crystal  method  theoretical smallest direct gap [eV]
ilmenite-type ZnSiO₃  HSE12  6.710